DFT results

formula, space group, system, measured, method, remark, result
ferroelectric orthorhombic (Pca2_1) ZrO2 with 6.25% uncompensated oxygen vacancies (per O site), -, "stress-free, Zr32O60 cell", -, r2SCAN, not checked against measurements, unit-cell dimension a 5.280 Å; b lattice parameter 5.077 Å; unit-cell dimension along the c axis 5.058 Å
B1-phase AlN with Mg occupying 12.5% and Ti occupying 12.5% of cation sites, -, "stress-free, one quasi-random Al36Mg6Ti6N48 cell", -, r²SCAN+rVV10, not checked against measurements, unit-cell dimension a 4.097 Å
B-doped zinc-blende GaN (8.33% of cations replaced), -, "stress-free, one quasi-random Ga44B4N48 cell", -, LDA, not checked against measurements, unit-cell dimension a 4.384 Å
KTaO3 with the perovskite structure, -, "(001) film at -3% biaxial strain, space group P4mm, pseudocubic axes a ≤ b", -, PBEsol, not checked against measurements; functionals give different space groups, length of lattice vector a 3.867 Å; b-axis lattice constant 3.867 Å; length of lattice vector c 4.126 Å; formula unit volume Vfu 61.71 Å³; mean bridging-anion bond angle between neighbouring octahedra 172.0 °
Zn/Ti co-substituted wurtzite GaN with cation-site fractions of 8.33% Zn and 8.33% Ti, -, "stress-free, one quasi-random Ga40Zn4Ti4N48 cell", -, HSE06, not checked against measurements, unit-cell dimension a 3.204 Å; unit-cell dimension along the c axis 5.178 Å
"layered hexagonal phase of ZnO with a calcium cation fraction of 8.33%, constrained to stay flat", -, "stress-free, one quasi-random Zn44Ca4O48 cell", -, LDA, not checked against measurements, unit-cell dimension a 3.414 Å; unit-cell dimension along the c axis 4.437 Å
wurtzite ZnO with Na on 16.7% of the cation sites and Ga on 16.7% of the cation sites, -, "stress-free, one quasi-random Zn32Na8Ga8O48 cell", -, r2SCAN, not checked against measurements, unit-cell dimension a 3.285 Å; unit-cell dimension along the c axis 5.242 Å
oxygen-deficient Al-doped rutile TiO2 (2 Ti-site Al and 1 O vacancy in 16 f.u.), -, "lowest arrangement found, (101) film at -2% biaxial strain, space group P1, the ideal rutile cell's axes", -, r²SCAN+rVV10, not checked against measurements; the rutile cell can't hold a distortion that may lower it; for one orientation of the dopants, length of lattice vector a 4.522 Å; b-axis lattice constant 4.477 Å; length of lattice vector c 2.956 Å; formula unit volume Vfu 29.90 Å³; largest cell-angle deviation Δθ_max from 90° 1.8 °
wurtzite Al0.67Sc0.33N carrying Si on the cation sublattice at 8.33% site occupancy and C on the anion sublattice at 8.33% site occupancy, -, "stress-free, one quasi-random Al28Sc16Si4C4N44 cell", -, HSE06, not checked against measurements, unit-cell dimension a 3.270 Å; unit-cell dimension along the c axis 4.953 Å
wurtzite AlN with B on 12.5% of the cation sites and Gd on 12.5% of the cation sites, -, "stress-free, one quasi-random Al36B6Gd6N48 cell", -, r²SCAN+rVV10, not checked against measurements, unit-cell dimension a 3.166 Å; unit-cell dimension along the c axis 5.016 Å
"HfO2:(Y,Ta) in the polar Pca2₁ phase, on 6.25% and 6.25% of cation sites respectively", -, "(001) film at 0% biaxial strain, one quasi-random Hf28Y2Ta2O64 cell", -, r2SCAN, not checked against measurements, unit-cell dimension a 5.255 Å; b lattice parameter 5.042 Å; unit-cell dimension along the c axis 5.071 Å
rocksalt tin antimonide, -, -, a = 6.13 Å (NaCl type), PBEsol, "without dispersion, so weakly bound layers or chains may lie too far apart", length of lattice vector a 6.087 Å
polar Pca2₁ phase of ZrO2 with 6.25 cat.% Lu and compensating vacancies on 1.56% of O sites, -, "(111) film at +2% biaxial strain, one quasi-random Zr30Lu2O63 cell", -, PBEsol, not checked against measurements, unit-cell dimension a 5.299 Å; b lattice parameter 5.101 Å; unit-cell dimension along the c axis 5.127 Å
"layered hexagonal phase of AlN with a boron cation fraction of 8.33%, constrained to stay flat", -, "clamped to the wurtzite phase's (0001) plane at +1% biaxial strain, one quasi-random Al44B4N48 cell", -, r2SCAN, not checked against measurements, unit-cell dimension a 3.095 Å; unit-cell dimension along the c axis 4.517 Å
wurtzite Al0.67Sc0.33N with P on 4.17% of the anion sites, -, "stress-free, one quasi-random Al32Sc16P2N46 cell", -, HSE06, not checked against measurements, unit-cell dimension a 3.288 Å; unit-cell dimension along the c axis 5.058 Å
wurtzite AlN with 8.33% Gd on the cation sublattice, -, "(0001) film at +1% biaxial strain, one quasi-random Al44Gd4N48 cell", -, PBEsol, not checked against measurements, unit-cell dimension a 3.208 Å; unit-cell dimension along the c axis 5.001 Å
wurtzite Zn0.67Mg0.33O with Be on 16.7% of the cation sites, -, "stress-free, one quasi-random Zn24Mg16Be8O48 cell", -, HSE06, not checked against measurements, unit-cell dimension a 3.162 Å; unit-cell dimension along the c axis 5.025 Å
molybdenum phosphide, #187, WC-type structure, "a = 3.23, c = 3.207 Å (WC type, hexagonal)", PBEsol, -, length of lattice vector a 3.207 Å; length of lattice vector c 3.175 Å
CaTiO3 with the perovskite structure, -, "(001) film at 0% biaxial strain, space group Pnma, pseudocubic axes a ≤ b", -, r²SCAN+rVV10, not checked against measurements, length of lattice vector a 3.809 Å; b-axis lattice constant 3.809 Å; length of lattice vector c 3.811 Å; formula unit volume Vfu 55.28 Å³; mean bridging-anion bond angle between neighbouring octahedra 154.3 °; largest cell-angle deviation Δθ_max from 90° 0.9 °
Zn/Zr co-substituted wurtzite AlN with cation-site fractions of 8.33% Zn and 8.33% Zr, -, "(0001) film at -2% biaxial strain, one quasi-random Al40Zn4Zr4N48 cell", -, PBEsol, not checked against measurements, unit-cell dimension a 3.108 Å; unit-cell dimension along the c axis 5.090 Å
SrAlSi, #187, -, -, r2SCAN, -, length of lattice vector a 4.255 Å; length of lattice vector c 4.767 Å
Pca2₁ ZrO2 with 12.5% V on cation sites and 6.25% N on anion sites, -, "stress-free, one quasi-random Zr28V4O60N4 cell", -, r2SCAN, not checked against measurements; the polar phase is strongly distorted; a more distorted form of the stress-free polar phase is lower, unit-cell dimension a 5.341 Å; b lattice parameter 5.042 Å; unit-cell dimension along the c axis 5.087 Å
coherent rutile TiO2/SiO2 multilayer with periodic (100) stacking, -, "3 and 3 cation planes in turn, stress-free, space group P2/m, the ideal rutile cell's axes", -, r²SCAN+rVV10, not checked against measurements, length of lattice vector a 4.447 Å; b-axis lattice constant 4.329 Å; length of lattice vector c 2.805 Å; formula unit volume Vfu 27.00 Å³; largest cell-angle deviation Δθ_max from 90° 0.2 °
coherent rutile TiO2/HfO2 multilayer with periodic (110) stacking, -, "1 and 1 cation planes in turn, stress-free, space group Pm, the ideal rutile cell's axes a ≤ b", -, r²SCAN+rVV10, not checked against measurements, length of lattice vector a 4.732 Å; b-axis lattice constant 4.732 Å; length of lattice vector c 3.107 Å; formula unit volume Vfu 34.77 Å³; largest cell-angle deviation Δθ_max from 90° 1.3 °